DFT results

[r²SCAN + Kubo-Greenwood on PBEsol geometries] tetragonal copper dialuminide in I4/mcm, random distribution of Sb on the Al sublattice, 18% of Al sites, equivalent to 11.9 per 100 total lattice sites, no thermal vibrations, isotropic average (remark: not fully relaxed): residual resistivity ρ0 = 26.6 micro-ohm cm, ρ_res/c (c = defect concentration) = 2.2 μΩ cm per % of sites
[ωB97X-D3(BJ)] homogeneous gas reaction Pt(CH₃)₂(CO)₂ + NH₂ → Pt(CH₂)(CH₃)(CO)₂ + NH₃ (abstraction route): molar activation entropy from infinitely separated reactants along the doublet reaction path at 1 bar and 298 K = -139.5 J/(mol K), change in zero-point energy on going from the free reactants to the doublet transition state = -2.1 kJ mol⁻¹
[r²SCAN] orthorhombic antipolar HfO₂ (space group No. 61, Pbca) containing calcium on 6.25% of its cation sites and charge-balancing oxygen vacancies on 3.12% of its O sites, in-plane lattice fixed to the polar phase's (111) plane at 0% biaxial strain, most stable orientation of this phase, one Hf₃₀Ca₂O₆₂ special quasirandom structure (remark: not checked against measurements): computed bandgap energy (counting any defect levels) = 4.23 eV
[r²SCAN ΔSCF on r²SCAN+rVV10 geometries] fluorinated monoclinic HfO₂(001) with 7.6 × 10¹⁴ bridging F atoms/cm², C atom (in C4F5; bonded to 2 C, and to O of the surface) of reacted hexafluorobutadiene (split into C4F5 (on Hf and O) and F (on Hf)), surface concentration Γ = 0.95 nm⁻² (remark: not checked against measurements; one of several forms of this termination; the surface is metastable, as it has a lower form; other products may be lower): C 1s ΔBE relative to C bonded to 2 C and F in the isolated gas-phase C₄F₆ molecule = -1.43 eV, initial-state part of the C 1s shift (relative to C bonded to 2 C and F in gaseous C4F6) = -0.05 eV, final-state (screening) part of the C 1s shift (relative to C bonded to 2 C and F in gaseous C4F6) = -1.38 eV
[HSE06] hexagonal La2O3 in P-3m1, C on La's site, net spin 1 μB at charge -2 and 2 μB at charge -3, in a metastable form at charge -3 (remark: it has rearranged away from the named sites; one charge is never the lowest (negative U); the same atoms are lower as another defect; such energies were too low in their lab check): vertical defect-to-conduction-band transition energy, initial charge -3 = 1.33 eV
[r²SCAN+rVV10] Ag substituting for Al at the coincidence interface of Al-terminated θ-CuAl2(001) with two sheets of graphene, one solute atom per 1.08 nm², matched at 3:20 surface cells, rotated by 15°, graphene strained by 3.5% and -0.4% (remark: not checked against measurements; an idealized interface, with no sites tried inside the graphene): free surface segregation energy, bulk CuAl₂ substitutional site → CuAl₂ fracture surface (negative when surface-bound) = -0.27 eV
[RPBE] adsorbed HBr on clean ZrN(100), coverage 0.73 per nm², reacted: split into Br (on Zr) and H (on Zr), 1 Br-H bond opened (remark: the program warned about an electronic state): shortest adsorbate–surface Br–Zr distance = 2.69 Å
[RPBE//rev-vdW-DF2] H₂O(ads) → OH(ads) + H(ads) on Ru(0001) at a CH₂CHCH₂ precoverage of 2.9 nm⁻², simulation cell of 1.02 nm² in the surface plane (remark: not checked against measurements): ΔE_rxn (species adsorbed separately) = -0.31 eV
[ωB97X-D3(BJ)] reactant complex of the gas-phase ligand exchange Rh(EtCp)(CO)2 + AlCl3 → RhCl(CO)2 + Al(EtCp)Cl2, S = 0: entropy relative to the separated reactants at 298 K and 1 bar = -187.4 J/(mol K), Rh–Al bond length (additional bond between the reactants) = 2.52 Å, bond order (Mayer) of the additional Rh···Al bonding interaction between the reactants = 0.42, Hirshfeld partial charge summed over the first reactant's atoms = 0.48 e
[LAK on r²SCAN geometries] amorphous InGaZnO_x (In/Ga/Zn molar ratio 1/4/1), O atom (bonded to 2 Ga; to 3 Ga without the defect; 3.18 Å from the defect) at an O vacancy (charge 0; the missing O was bonded to 2 Ga; nearest metals Ga at 1.7 Å, Ga at 1.7 Å, Zn at 2.7 Å, Ga at 2.9 Å and Zn at 3.1 Å) (remark: such values missed their lab check; a learned potential made the glass; the sign means little, as η is near 1): ¹⁷O quadrupolar coupling constant C_Q = -5.13 MHz
[rev-vdW-DF2] cleavage of Al(CH₃)₂Cl* into Al(CH₃)₂* + Cl* on an Al₃Ti(110) slab terminated by Al and pre-covered by 8.6 CH₃ per nm², simulation cell of 1.4 nm² in the surface plane (remark: the layer has a lower arrangement that the search missed; the saddle has no imaginary mode on a rigid slab; the surface itself rearranges; the layer rearranges into a lower form than its reference; the layer is metastable; a reactant or product has no intact minimum): Al-Cl bond length in the transition state (breaking bond) = 3.19 Å
[r²SCAN] amorphous gallium-zinc oxide (2:1 Ga:Zn), O atom (bonded to 2 Ga; 3.75 Å from the defect) at an O vacancy (charge 0; the missing O was bonded to 2 Ga and 1 Zn; nearest metals Ga at 1.4 Å, Ga at 1.7 Å, Zn at 2.3 Å, Ga at 3.1 Å and Ga at 3.1 Å) (remark: such values missed their lab check; a learned potential made the glass): ¹⁷O quadrupolar coupling constant C_Q = -5.58 MHz, EFG asymmetry parameter η = 0.67
[r²SCAN ΔSCF on r²SCAN+rVV10 geometries] clean (0001) surface of β-Si₃N₄, O atom (bonded to C and Al, and to Si of the surface) of intact adsorbed AlMe2(OiPr), surface concentration Γ = 0.67 nm⁻² (remark: not checked against measurements; the surface is metastable, as it has a lower form; at best metastable, as a reacted form is lower): O 1s XPS chemical shift vs. the O atom bonded to C and Al in gas-phase dimethylaluminium isopropoxide (DMAI) = 2.35 eV, initial-state part of the O 1s shift (relative to O bonded to C and Al in gaseous AlMe2(OiPr)) = 3.67 eV, final-state (screening) part of the O 1s shift (relative to O bonded to C and Al in gaseous AlMe2(OiPr)) = -1.32 eV
[r²SCAN] amorphous gallium-zinc oxide (1:5 Ga:Zn), Zn atom (bonded to 4 O; 3.16 Å from the defect) at an O vacancy with one H 2.3 Å away (charge -1; as H on metal; the missing O was bonded to 2 Ga and 1 Zn; the metals nearest to the vacant site are Ga at 1.6 Å, Ga at 1.8 Å, Zn at 2.5 Å, Zn at 2.9 Å and Zn at 3.3 Å) (remark: such values missed their lab check; a learned potential made the glass; metals trap two of the electrons, and in HSE06 such forms are almost never as stable as charge +1): ⁶⁷Zn quadrupolar coupling constant C_Q = 15.0 MHz, EFG asymmetry parameter η = 0.18
[HSE06] BN in F-43m, S migration by the interstitial mechanism, path: the lowest for long-range travel, charge 0 (remark: not checked against measurements): ΔP_min, lowest principal value of the transition-state elastic dipole tensor less the orientational average of the ground-state one (P > 0 for expansion) = -25.3 eV, intermediate principal component of the activation elastic dipole, saddle point minus orientation-averaged ground state (positive if it expands the crystal) = -3.2 eV, largest principal value of the saddle-point elastic dipole tensor relative to the orientationally averaged ground-state dipole tensor (positive for lattice expansion) = 23.1 eV
[r²SCAN] amorphous In-Zn oxide (In:Zn = 2:1), Zn atom (bonded to 4 O; 3.57 Å from the defect) at an O vacancy (charge 0; the missing O was bonded to 3 In; nearest metals In at 1.6 Å, In at 2.0 Å, In at 2.1 Å, Zn at 3.6 Å and Zn at 3.6 Å) (remark: not checked against measurements; a learned potential made the glass; with the core hole its sign may differ): initial-state Zn 1s core-level shift (CLS) from the mean Zn binding energy in the defect-free film = -0.05 eV, Zn 1s binding energy shift in the initial-state approximation, relative to the same atom without the defect = 0.00 eV